LDA predicts that orthorhombic K3NaC4N4 (No. 42) (remark: doubtful: it includes the strain energy of another functional's geometry) has an enthalpy of mixing ΔH_mix from the Pmmn end members NaCN and KCN of 9.316 meV atom⁻¹.